Computed values

crystal  symmetry  system  method  result  measured
MoS2  -  nanosheet, -0.8% in-plane biaxial strain  REBO (force field)  minimum optical phonon frequency ω_min at the Γ point (imaginary modes negative) 282.7 cm-1  -
zinc-blende AlP  F-43m  +2% biaxial strain in the (111) plane  PBEsol  minimum optical phonon frequency ω_min at the Γ point (imaginary modes negative) 415.4 cm-1; average high-frequency dielectric constant 8.403; n∞ (orientational average) 2.899; Δn (ne − no) -0.035  unstrained AlP (F-43m): electronic permittivity = 7.54, refractive index = 2.97 (at the band gap energy)
Na3ScAs2  Cmmm  -  PBEsol  minimum optical phonon frequency ω_min at the Γ point (imaginary modes negative) -30.40 cm-1  -
LaLiH2F2  R3m  -  SevenNet-l3i5+D3(BJ) (machine-learned potential)  minimum optical phonon frequency ω_min at the Γ point (imaginary modes negative) -92.71 cm-1  -
NaLiTaNbO6  R3  -  MACE-MPA-0 (machine-learned potential)  minimum optical phonon frequency ω_min at the Γ point (imaginary modes negative) 131.6 cm-1  -
CoCl2  -  nanosheet  RPBE  minimum optical phonon frequency ω_min at the Γ point (imaginary modes negative) 139.8 cm-1  -
MgAl2  P-3m1  constrained to the CdAl2 lattice  r2SCAN  minimum optical phonon frequency ω_min at the Γ point (imaginary modes negative) 122.7 cm-1  -
elpasolite Cs2LiLaCl6  Fm-3m  +0.75% shear deformation between [001] and [110]  r2SCAN  minimum optical phonon frequency ω_min at the Γ point (imaginary modes negative) 25.44 cm-1; average high-frequency dielectric constant 2.777; n∞ (orientational average) 1.666  -
Ge5As3  P4/mmm  ordering with P4/mmm symmetry, 58% of pairs unlike  PET-OMAD-S (machine-learned potential)  minimum optical phonon frequency ω_min at the Γ point (imaginary modes negative) -135.6 cm-1  -
Mg2Zn5O7  R3m  -  MACE-MPA-0 (machine-learned potential)  minimum optical phonon frequency ω_min at the Γ point (imaginary modes negative) 45.80 cm-1  -
Au3Fe  C2/m  -  MACE-MPA-0 (machine-learned potential)  minimum optical phonon frequency ω_min at the Γ point (imaginary modes negative) 54.85 cm-1  -
CaZnTi2O6  P4/mmm  -  rigid-ion Morse (force field)  minimum optical phonon frequency ω_min at the Γ point (imaginary modes negative) -118.1 cm-1  -
Zr2WAlN4  Cm  -  PET-OMAD-S (machine-learned potential)  minimum optical phonon frequency ω_min at the Γ point (imaginary modes negative) 124.2 cm-1  -
OsRuAl4  C2/m  -  PBEsol  minimum optical phonon frequency ω_min at the Γ point (imaginary modes negative) 131.8 cm-1  -
LaYAl2O6  P3m1  -  MACE-MPA-0 (machine-learned potential)  minimum optical phonon frequency ω_min at the Γ point (imaginary modes negative) -120.7 cm-1  -
SnSi2  Imm2  -  GFN1-xTB (tight binding)  minimum optical phonon frequency ω_min at the Γ point (imaginary modes negative) 41.38 cm-1  -
SiGe  P3m1  +2% equibiaxial strain in (10-10), other strain components zero  PET-MAD-S 1.6 (machine-learned potential)  minimum optical phonon frequency ω_min at the Γ point (imaginary modes negative) 69.28 cm-1  -
LiGaSTe  R3m  -  PET-MAD-S 1.6+D3(BJ) (machine-learned potential)  minimum optical phonon frequency ω_min at the Γ point (imaginary modes negative) 83.24 cm-1  -
Ta3Al5  Pmmm  -  PET-OMAD-S (machine-learned potential)  minimum optical phonon frequency ω_min at the Γ point (imaginary modes negative) 108.7 cm-1  -
Cd4S3Te  P3m1  (0001) plane strained biaxially by -3.6%  PET-MAD-S 1.6 (machine-learned potential)  minimum optical phonon frequency ω_min at the Γ point (imaginary modes negative) 24.06 cm-1  -
CaPb3I8  -  nanosheet, +1.5% in-plane biaxial strain  r2SCAN+rVV10  minimum optical phonon frequency ω_min at the Γ point (imaginary modes negative) 24.77 cm-1  -
ZrPtSi  F-43m  -  PBEsol  minimum optical phonon frequency ω_min at the Γ point (imaginary modes negative) 216.9 cm-1  -
Pb3SSeTe  I4mm  -  PET-OMat-S (machine-learned potential)  minimum optical phonon frequency ω_min at the Γ point (imaginary modes negative) -51.10 cm-1  -
Ag2PdO2  Immm  under 8 GPa pressure  PBE  minimum optical phonon frequency ω_min at the Γ point (imaginary modes negative) 32.25 cm-1  -